First-principles data

C₂H₆ on bare TiO₂ anatase (101), adsorbed without dissociation, 0.86/nm² by HSE06-D3//r2SCAN+rVV10 → adsorbate binding energy Eb (more negative = stronger binding) -0.38 eV
amorphous In-Ga-Zn-O (In:Ga:Zn = 2:2:1), O atom (bonded to 1 In and 2 Zn; 3.61 Å from the defect) at interstitial H (charge -1; as a hydroxyl; nearest metals In at 2.5 Å, Zn at 2.5 Å, In at 2.9 Å, Zn at 3.0 Å and In at 3.2 Å) by r2SCAN (remark: not checked against measurements; a learned potential made the glass; metals trap two of the electrons, and in HSE06 such forms are almost never as stable as charge +1; includes a lasting rearrangement of the glass; without the cell's charged background, about 0.2 eV higher per unit of positive charge; with the core hole its sign may differ) → initial-state O 1s binding energy relative to the average for oxygen in the defect-free film -0.77 eV, initial-state O 1s core-level binding energy shift relative to the same atom in the defect-free structure -0.14 eV
F₂ adsorbate on a clean Cu₂O(111) substrate, coverage 0.81 per nm², reacted: split into 2 × F (on Cu), 1 F-F bond opened by RPBE-D3//r2SCAN+rVV10 (remark: not checked against measurements; the gap nearly closes, so it's sensitive to the cell and method; distant slab atoms move, so it may depend on the cell's size; the surface is metastable, as it has a lower form) → energy change on reactive adsorption of the gas-phase molecule (negative if exothermic) -5.45 eV
polar orthorhombic Hf₀.₅Zr₀.₅O₂ with Ce substituting for 6.25% of the cations, cell and ions relaxed to zero stress, single Hf₁₅Zr₁₅Ce₂O₆₄ SQS cell, single-domain state, 1 along the long axis, 3 along P measured from the fluorite phase by HSE06 (remark: not checked against measurements) → elastic constant C11 353 GPa, elastic constant C22 406 GPa, elastic constant C33 399 GPa, elastic constant C23 134 GPa, elastic constant C13 105 GPa, elastic constant C12 139 GPa
diamond-cubic Ge (space group Fd-3m), O on Ge's site by HSE06 (remark: an unsure finite-size correction; a less sure level; unreliable, as a larger cell changes the relaxation energy greatly; this method missed its lab check on levels) → dFC (electron capture, initial charge state 0) 0.18 eV, mean phonon energy ħω for electron capture at q = 0 28 meV
In₂O₃ in the amorphous phase, O atom (bonded to 4 In at 2.08 to 2.25 Å), melt-quench model no. 4, without defects by r2SCAN with semicore states (remark: such values missed their lab check; a learned potential made the glass) → nuclear quadrupole coupling constant C_Q of ¹⁷O -2.32 MHz
reaction C2* → 2 C* on Mo(110) precovered with 10.7 O per nm², 1.12 nm² of surface per periodic cell by RPBE//rev-vdW-DF2 (remark: the layer rearranges into a higher form than its reference, and a lower one may exist; the layer has a lower arrangement that the search missed) → activation energy (Ea) relative to the adsorbed reactant state 0.83 eV
Si(100)-(2×1), with one F on each dimer atom, one impact of a neutral 50 eV Ar atom, incident along the normal, on a line that passes 1.31 Å from Si 2.5 Å below the top and 0.63 Å from Si 3.9 Å below the top, slab at 0 K, depths below the host's highest atom, negative above it by r2SCAN molecular dynamics (remark: one trajectory, not a mean) → kinetic energy carried by the projectile 0.8 fs into the trajectory 50.02 eV, kinetic energy carried by the projectile 5 fs into the trajectory 49.94 eV, kinetic energy carried by the projectile 9.2 fs into the trajectory 49.55 eV, kinetic energy carried by the projectile 13.4 fs into the trajectory 48.71 eV, kinetic energy carried by the projectile 17.7 fs into the trajectory 48.29 eV, kinetic energy carried by the projectile 21.9 fs into the trajectory 48.36 eV
amorphous Si₃N₄ with 4.3 NH₂ and 4.3 NH per 100 Å² of surface, ethanethiol adsorbed, cell footprint 1.16 nm² by r2SCAN+rVV10 (remark: one patch of a glass that a learned potential made; the slab has a lower form) → shortest distance from the molecule's H to the surface's N 2.01 Å, shortest distance from the molecule's S to the surface's H 2.49 Å, net Bader charge of the adsorbed molecule -0.04 e
amorphous Al2O3 with 7.2 OH per nm², carrying the product of Mo(cht)(CO)3 → Mo(cht)(CO)2* + CO, H2 adsorbed, cell footprint 1.11 nm² by transition-state theory on ωB97M-V//r2SCAN+rVV10 (remark: not checked against measurements; one patch of a glass that a learned potential made; the slab has a lower form) → Arrhenius desorption activation energy of the intact molecule at 250 °C 0.06 eV, log10 of the molecular desorption rate constant in s⁻¹ at 150 °C 12.5, log10 of the molecular desorption rate constant in s⁻¹ at 250 °C 12.7, log10 of the molecular desorption rate constant in s⁻¹ at 350 °C 12.8, log10 of the molecular desorption rate constant in s⁻¹ at 450 °C 12.8
interstitial H in amorphous In-Ga-O with an In/Ga atomic ratio of 3/1, electron chemical potential at the CBM, ½H₂ as the reservoir by HSE06 (relaxed in HSE06) (remark: a learned potential made the glass; the activation energy is too high, to judge by measurements) → standard deviation among samples of the sum E_f(most stable site) + long-range Em, charge +1 0.08 eV
a-InGaZnO₄ (low density, 4.75 g/cc), O atom (bonded to 1 Ga and 2 Zn at 1.80 to 1.97 Å), melt-quench model no. 4, without defects by r2SCAN with semicore states (remark: such values missed their lab check; a learned potential made the glass) → nuclear quadrupole coupling constant C_Q of ¹⁷O 4.65 MHz
perovskite compound KNbO₃, (001)-oriented film under -2% biaxial strain, space group P4mm, pseudocubic axes with a ≤ b, single domain, 0 K, constant strain by r2SCAN+rVV10 with PBEsol's Born charges and ε∞ (remark: this method missed its lab check; the cell is polar, so this may be a frozen ferroelectric's response) → average static permittivity ⟨εs⟩ 222, out-of-plane static dielectric constant 14.4, static κ along the a axis 324, static permittivity in the b direction 327, c-axis static κ 14.4
gas-phase reaction Al(C2H5)2F → Al(C2H5)F + C2H5 by rev-vdW-DF2//PBE0-D3(BJ) (remark: not checked against measurements) → 298 K enthalpy of reaction 296.1 kJ/mol
cubic LiRhAl₂ (space group #225), orientation-averaged, single crystal, diffuse surface scattering (p = 0) by r2SCAN+SOC + a Boltzmann size-effect model (remark: not checked against measurements; its bulk resistivity comes from a calculation that missed its lab check) → resistivity at 295 K for a film thickness of 5 nm 16.7 μΩ-cm, resistivity at 295 K for a film thickness of 10 nm 12.8 μΩ-cm, resistivity at 295 K for a film thickness of 20 nm 10.7 μΩ-cm, resistivity at 295 K for a film thickness of 50 nm 9.43 μΩ-cm
splitting of adsorbed SiH₃F into adsorbed SiH₃ and one fluorine adatom on the silicon-terminated (101̄1) plane of hexagonal MoSi₂ by RPBE//rev-vdW-DF2 (remark: not checked against measurements) → reaction energy at infinite separation of the adsorbed species -0.37 eV
purple plague (AuAl2) (space group Fm-3m) by PBEsol + Boltzmann transport with electron-phonon scattering (remark: the same calculation in r2SCAN missed its lab check on Hall coefficients for a constant mean free path) → ordinary RH at 295 K (low-field limit, negative if electron-like) 1.75 ×10⁻¹⁰ m³/C, lattice-scattering-limited Hall mobility at 295 K 30 cm²/(V s)
clean W(110) surface, reaction [S]* + HfCp(NMe2)3 → NMe2* + [S]Hf(C5H5)(NMe2)2* (HfCp(NMe2)3 = (cyclopentadienyl)tris(dimethylamido)hafnium) at a full inhibitor layer of benzenethiol (bound by PhSH → C6H5* + S* + ½ H2; 2.0 per nm²), 1.48 nm² surface unit cell, gas-phase pressure of 10 Pa by transition-state theory on rev-vdW-DF2//r2SCAN+rVV10 (remark: not checked against measurements; from a constrained structure, not a true saddle; the product can fall back, so it assumes a further step that takes 1 s; with estimated vibrations) → log10 of the net rate per site in s⁻¹ at 150 °C, for this reaction in the absence of competing ones -21.1, log10 of the net rate per site in s⁻¹ at 250 °C, for this reaction in the absence of competing ones -18.7, log10 of the net rate per site in s⁻¹ at 350 °C, for this reaction in the absence of competing ones -18.7
S on the Cu site at the (101)[010] symmetric tilt grain boundary in θ-CuAl₂, 0.92 nm² per solute atom by r2SCAN (remark: not checked against measurements; a lower structure of the clean boundary exists) → effect of solute on work of separation, per solute atom, Rice-Wang (positive = cohesion-enhancing, negative = embrittling), ground-state solute site on either fracture surface -1.89 eV, work of separation with solute minus that without, per area (solute at the most stable site of either fracture surface) -0.33 J/m², FS segregation energy of the solute from a substitutional site in bulk CuAl₂, minimum-energy site on either fracture surface (negative = bound) -2.44 eV
cyclo-C(CH₂CH₃)CH₂CH₂CHCHCH_ads at the Ru(101̄5) surface by rev-vdW-DF2 → d_min(C–Ru), adsorbate C to surface Ru 2.19 Å, largest C-C bond length inside the adsorbate 1.54 Å
intermediate in the oxidative addition reaction Ru(C₆H₆) + H₂ → RuH₂(C₆H₆) in the gas phase, spin multiplicity 3, containing both old and new bonds by ωB97X-D3(BJ) (ωB97X-V for some structures) → relative entropy at 298 K and 1 bar (vs. separated reactants) -85.9 J/(mol K)
gaseous SF6, name: sulfur hexafluoride by binary-encounter-Bethe (BEB) theory on Hartree-Fock orbitals with an ωB97M-V threshold (remark: its ionization threshold is unsure) → total electron-impact ionization cross section at the peak 7.92 Å²
amorphous ternary oxide containing gallium and zinc in a mole ratio of 5 to 1, O atom (bonded to 3 Ga; to 4 Ga without the defect; 2.28 Å from the defect) at an O vacancy (charge 0; the missing O was bonded to 3 Ga; nearest metals Ga at 1.5 Å, Ga at 1.9 Å, Ga at 2.5 Å, Ga at 3.1 Å and Ga at 3.5 Å) by r2SCAN (remark: such values missed their lab check; a learned potential made the glass) → nuclear quadrupole coupling constant C_Q of ¹⁷O 5.01 MHz, asymmetry ηQ of the quadrupole coupling tensor 0.13
Sc-substituted polar orthorhombic ZrO₂ with Sc on 6.25% of cation sites and 1.56% of the O sites vacant to compensate it, ε = -2% (biaxial), (001) film, Zr₃₀Sc₂O₆₃ SQS supercell, uniform P reversal along the tetragonal-mediated path by PBEsol (remark: not checked against measurements) → polarization switching barrier 29.2 meV per formula unit, end-point energy difference of the switching path (final minus initial) at fixed dopant arrangement 4.6 meV per formula unit, ferroelectric polarization Ps along c, half of the total reversal 2P_s 56.1 μC cm⁻²
one Au atom on free-standing monolayer 1H-MoSe2 with O in place of one Se of the upper face by HSE06+rVV10 on r2SCAN+rVV10 geometries (remark: not checked against measurements) → out-of-plane diffusion barrier across the sheet from the top side, from the landing site 3.07 eV, permeation barrier through the sheet from the lower side, relative to the adsorption site where the atom lands 3.08 eV
GaN, Fe substituting for Ga (Fe_Ga), total magnetic moment 5 μB for q = 0 and 4 μB for q = -1 by r2SCAN (remark: one charge would lose its carrier to a band; this level is far from its measurements; such energies were too low in their lab check) → vertical photoionization energy for electron emission from charge state -1 0.35 eV, vertical emission energy for radiative hole capture at charge state -1 2.02 eV
Si-Si bond cleavage in SiH(SiH₃)₂-SiH₃ (a cluster model of silicon) by NH₂O⁻ in aqueous solution, with 3 extra explicit water molecules and 1 M etchant, via an associative route by DLPNO-CCSD(T)/CBS//B3LYP-D4 plus ωB97M-V/SMD solvation (remark: this method missed its lab check; the change with temperature is unreliable) → log10 of the pseudo-first-order Eyring rate constant per bond in s⁻¹ at 80 °C and 1 mol/L etchant -0.7
CH₂CCHCCH₂ adsorbate on a Ni/Si-terminated NiSi(010) slab (bulk axes b < a < c) by r2SCAN+rVV10//rev-vdW-DF2 (remark: the same calculation in rev-vdW-DF2 missed its lab check) → ΔE_form (ref. CH₄(g) and H₂(g)) 4.65 eV
the gas-phase dissociative electron attachment e⁻ + PMe2(iPr) → PMe(iPr)⁻ + CH3 by r2SCAN-D4//ωB97X-D3(BJ) (remark: not checked against measurements) → thermochemical threshold at 0 K 2.20 eV
orthorhombic NbPd₂ (space group #71) by r2SCAN+SOC (remark: not checked against measurements) → SF, summed over both spins 35.9 Å⁻², Fermi velocity averaged over the Fermi surface 6.16 ×10⁵ m/s, N(EF) 0.589 states/(eV atom)
unsupported (001) nanosheet comprising 4 cationic layers of t-HfO₂ (P42/nmc), pristine surface, indexed using lattice parameters 3.6, 3.6 and 5.2 Å by r2SCAN+rVV10 (remark: not checked against measurements; it may have no barrier to the lower form; only metastable) → mean bond distance from surface O to its 2 nearest-neighbor cations 2.01 Å, mean net Bader charge of surface O coordinated to 2 metal atoms -1.26 e, mean bond distance from surface O to its 4 nearest-neighbor cations 2.24 Å, mean net Bader charge of surface O coordinated to 4 metal atoms -1.33 e
gaseous Co(CO)(NO)(PH3), name: carbonyl(nitrosyl)(phosphine)cobalt by ωB97M-V without VV10//ωB97X-D3(BJ) (remark: not checked against measurements; spin-contaminated) → average static electronic dipole polarizability 13.7 Å3